Calculated properties

formula; symmetry; system; method; remark; binding energy (positive if they attract) [eV]
Cu (copper); Fm-3m; Si_Cu-B_i pair, 108-site supercell, 1.97 Å apart, sharing no host neighbours, B beside 5 Cu; r2SCAN; "not checked against measurements; the lone B has another site of nearly the same energy"; -0.121